First-principles data

1. AgInTe2O8 (C2/m, No. 12), biaxial ε_∥ = +3%, (001) plane: r2SCAN+SOC (remark: doubtful: it relaxed to a cell whose proportions differ from the given one's by over 8%) volume per atom 16.4 Å³/atom
2. Eu2FeH6 (Fm-3m, No. 225), biaxial ε_∥ = +0.5%, (001) plane: LC-ωPBE volume per atom 10.9 Å³/atom
3. NbPtCu4 (F-43m, No. 216), biaxial ε_∥ = +1.6%, (110) plane: WC volume per atom 13.0 Å³/atom
4. Li2BaTe2 (I4/mmm, No. 139): MACE-MPA-0 (machine-learned potential) volume per atom 28.9 Å³/atom